## wurtzite CdSe, point defect Mo$_\text{Cd}$
HSE06 hybrid DFT results
closest molybdenum–selenium distance, charge state +2: 2.43 Å
off-center distance of the Mo dopant, charge state +2: 0.02 Å
closest molybdenum–selenium distance, charge state 0: 2.59 Å
off-center distance of the Mo dopant, charge state 0: 0.07 Å